First-principles data

Within G0W0@ωB97X-D3(BJ)//ωB97X-D3(BJ), gaseous TiOF (name: fluorooxotitanium) (remark: not checked against measurements) is found to have a binding energy of occupied level 1 (counted from the highest, with levels of like energy grouped) of 8.3 eV, a binding energy of occupied level 2 (counted from the highest, with levels of like energy grouped) of 11.2 eV, a binding energy of occupied level 3 (counted from the highest, with levels of like energy grouped) of 11.5 eV, a binding energy of occupied level 4 (counted from the highest, with levels of like energy grouped) of 13.7 eV, a binding energy of occupied level 5 (counted from the highest, with levels of like energy grouped) of 14.3 eV and a binding energy of occupied level 6 (counted from the highest, with levels of like energy grouped) of 26.5 eV.

ZnSe (F-43m) at 6.25% P occupancy of the Se site (1.4×10²¹ P atoms per cm³) (periodically repeated neutral dopants, lattice constants fixed at the undoped r2SCAN values, no SOC) was studied in TASK on r²SCAN geometries (remark: not checked against measurements), where its spectral weight kept by the unfolded band (at the Fermi surface) equals 69 %, its share of the band on P (at the Fermi surface) equals 16 % and its share of the band on the replaced atom before doping (at the Fermi surface) equals 4.8 %.

Within r²SCAN on r²SCAN+rVV10 geometries, F-doped 2H-MoS2 (P63/mmc) with 2.08% of S sites substituted (7.7×10²⁰ cm⁻³) (bulk layered host, neutral dopants in periodic supercell geometry, lattice held at undoped r2SCAN+rVV10 values, site sym. m, w/o SOC) (remark: not checked against measurements; another form is close in energy, and other methods may prefer it; other states lie between the host-like edges) is found to have a computed change in the band gap on doping (between the host-like band edges) of 0.009 eV.

A Ce-for-Zr substitution in HfZrO4 (HZO) [P-1, triclinic] (ordered alloy) was studied in r²SCAN with HSE06 band edges (remark: less sure for a partly filled d or f shell; the host's gap may be too narrow; not checked against measurements), where its transition level above valence band (0/-1) equals 3.76 eV and its transition level below conduction band (0/-1) equals 1.62 eV.

Within harmonic transition-state theory on optB88-vdW//rev-vdW-DF2, the reaction Si2H6* → 2 SiH3* on Si-terminated tetragonal WSi2(112) precovered with 14.5 Si per nm² (1.24 nm² cell) (remark: the same calculation in rev-vdW-DF2 missed its lab check on clean surfaces' barriers; the surface itself rearranges; the layer rearranges into a lower form than its reference; an adsorbed state may be short-lived; the search may have missed a lower arrangement of the layer) is found to have a log10 of the forward rate constant in s⁻¹ (200 °C) of -1.2, a log10 of the forward rate constant in s⁻¹ (300 °C) of 1.0 and a log10 of the forward rate constant in s⁻¹ (400 °C) of 2.5.

Pd at an interstitial site in tellurium-I (each chemical potential set to the energy per atom of the pure element) was studied in hybrid DFT (HSE06) (remark: an unsure finite-size correction; a lower state may be missing; a hybrid suits this metal reservoir poorly; not checked against measurements), where its formation energy with Fermi level in mid gap equals -0.07 eV, its most stable charge with Fermi level in mid gap equals 0.00 e, its formation energy with Fermi level at valence band top (charge +2) equals -0.14 eV and its formation energy with Fermi level at valence band top (charge 0) equals -0.07 eV.

the reactant complex of the gas-phase protolysis MoHCp2F + HF → MoCp2F2 + H2 (2S+1 = 1) was studied in ωB97X-D3(BJ), where its entropy at 298 K and 1 bar relative to the separated reactants equals -129.6 J/(mol K), its F-H distance (additional bond between the two reactants) equals 1.47 Å, its F-H Mayer bond order (additional bond between the two reactants) equals 0.17 and its total Hirshfeld charge on the first reactant's atoms equals 0.18 e.

An O atom (bonded to 1 In and 2 Zn; 3.00 Å from the defect) at interstitial H (charge -1; as H on metal; nearest metals Zn at 1.6 Å, In at 2.0 Å, Zn at 2.4 Å, Zn at 2.7 Å and Zn at 3.1 Å) in amorphous In-Zn mixed oxide with a molar In-to-Zn ratio of 1:1 was studied in DFT (r2SCAN) (remark: such values missed their lab check; a learned potential made the glass; usually not the lowest form at this charge; includes a lasting rearrangement of the glass; the sign means little, as η is near 1), where its quadrupole coupling C_Q of ¹⁷O equals 1.62 MHz and its field-gradient asymmetry η equals 0.90.